Within r²SCAN, HgTl2SnI4(010) surface (C2/m) (4.6 Å film) is found to have a surface energy σ of 0.1 J m⁻².
Within HSE, substitutional scandium on the niobium site (3-fold site) in Nb3GaC2 (P6_3/mmc) (1 in 24) is found to have a substitutional energy of -0.2 eV.
AsS (C2/m) was studied in OFR2, where its density of states within about 0.4 eV of the Fermi energy equals 0.103 states/eV per atom.
NbRhAu(110) surface (I4mm) (11.9 Å film) was studied in WC, where its workfunction equals 5.0 eV.
La2NiAgZn (P2_1/m) was studied in r²SCAN, where its minimum interatomic distance equals 2.480 angstrom.
Within r²SCAN, the (100) surface of Hf5TiN5 (C2/m) (9.4 Å film) is found to have a workfunction of 3.4 eV.
Within HISS, Au3Ag2Zn2(001) surface (C2/m) (12.6 Å film) is found to have a workfunction of 4.8 eV.
I substituting for Te in ZrInTe (P4/nmm) (1 in 8) was studied in r2SCAN+SOC, where its density of states within about 0.4 eV of the Fermi energy equals 0.461 states/eV per atom.
Within PBEsol+D3, B2AsP (P-4m2) is found to have a calculated width of the largest electronic gap close to EF of 0.969 eV and a calculated highest occupied to lowest unoccupied eigenvalue gap of 0.969 eV.
K3CdH5 (I4/mcm) was studied in GGA-PBEsol, where its average ε∞ equals 3.200, its n_avg (long-wavelength limit, mean over directions) equals 1.789 and its birefringence (ne − no) equals 0.025.
ordered Mg0.5Zn0.5La(110) surface (Fm-3m) (13.4 Å film) was studied in GGA-PBEsol, where its density of states within about 0.2 eV of the Fermi energy equals 1.025 states/eV per atom.
Within GAM, substitutional rhenium on the aluminum site (site 1 of 2) in monocalcium aluminate (P2_1/m) (1 in 8) is found to have a calculated width of the largest electronic gap close to EF of 2.402 eV and a calculated highest occupied to lowest unoccupied eigenvalue gap of 0.721 eV.
Within GGA-PBEsol, the (110) surface of Ir2Ni5Ga (Fmmm) (8.3 Å film) is found to have a surface energy σ of 2.2 J m⁻².
La2AgSi2 (C2/m) was studied in GGA-PBEsol, where its density of states within about 0.4 eV of the Fermi energy equals 0.647 states/eV per atom.
Substitutional bismuth on the zinc site in zinc metagermanate ilmenite (1 in 8) was studied in r²SCAN, where its a-axis lattice constant equals 5.039 angstrom, its lattice constant c equals 14.25 angstrom, its mean distance between the dopant and its 3 nearest neighbours equals 2.226 angstrom and its relative change in mean atomic volume equals 5.910 %.
Within PBEsol+SOC, CaFeNiAs2(100) surface (I-4m2) (4.0 Å film) (remark: not the ground state) is found to have a workfunction of 4.6 eV.
Within rVV10, a 2D form of ordered SnS1.2Se0.8 (C2/m) (2 layers) is found to have a cleavage energy Ecl of 0.4 J m⁻².
The (010) surface of Mg2Nb2O7 (C2/m) (8.7 Å film) was studied in SevenNet-0 (machine-learned potential), where its surface energy σ equals 0.6 J m⁻².
Within GGA-PBEsol, a neutral vacancy on the tungsten sublattice in W3Ag (Pm-3m) (32-atom cell, W-rich) is found to have a defect formation enthalpy ΔHf of 2.5 eV.
Within MEAM (force field), FeCoNi2 (P-3m1) is found to have a Voigt–Reuss–Hill shear modulus of 81.25 GPa, a Hill-averaged Young's modulus of 214.7 GPa, an elastic constant C11 of 324.8 GPa, an elastic constant C12 of 147.6 GPa, an elastic constant C13 of 130.7 GPa and an elastic constant C33 of 334.6 GPa.
iron disilicide(001) surface (P4/mmm) (15.3 Å film) was studied in HSE, where its calculated band-gap energy equals 0.0 eV. Experiment gives bulk FeSi2 (β, orthorhombic, Cmce) a band gap of 0.87 eV (298 K, direct).
Within MACE-MPA-0 (machine-learned potential), MgYPd5P2 (P4/mmm) is found to have a heat of formation of -0.9 eV per atom.
Within r²SCAN, substitutional aluminum on the zinc site in MgZnRhO4 (Imma) (1 in 4) is found to have a substitutional energy of -4.4 eV.
Within sX-LDA, LaPt(110) surface (Fm-3m) (16.8 Å film) is found to have a calculated band-gap energy of 0.0 eV. Experimentally, bulk LaPt (Cmcm) has a band gap of 0 eV (a metal, no gap).